Calculated properties

At the r²SCAN+rVV10 level, a freestanding (001)-oriented ZrO2 thin film 12 cation layers thick, cut from the ferroelectric orthorhombic Pca2_1 phase (polar axis c, bare, faces named by its polarization as cut) (remark: this method missed its lab check; the film left that phase as it relaxed, and what it became depends on the search) shows a cation interlayer relaxation Δd_1,2 vs. bulk (counted from the P+ surface) of -10.5 %, a cation interlayer relaxation Δd_2,3 vs. bulk (counted from the P+ surface) of 12.1 %, a cation interlayer relaxation Δd_3,4 vs. bulk (counted from the P+ surface) of -8.8 %, a cation interlayer relaxation Δd_4,5 vs. bulk (counted from the P+ surface) of 11.9 %, a cation interlayer relaxation Δd_5,6 vs. bulk (counted from the P+ surface) of -8.5 % and a cation interlayer relaxation Δd_6,7 vs. bulk (counted from the P+ surface) of 11.9 %.